Crystal  Case  Functional  Remark  Activation barrier (from the adsorbed state) [eV]  Transition-state energy (relative to the separated reactants) [eV]  Reverse barrier (from the adsorbed products) [eV]  Overall barrier (largest rise from any state to a later one, desorption included) [eV]
Si(111) with a monolayer of Br (one on each outermost Si atom)  etch step (*Si)3SiBr + MeOH(g) → (*Si)3Si(OCH3) + HBr(g) (MeOH replacing Br), lateral cell size: 1.15 nm²  rev-vdW-DF2//r²SCAN+rVV10  r2SCAN+rVV10 missed its lab check on barriers  2.42  2.20  2.32  2.42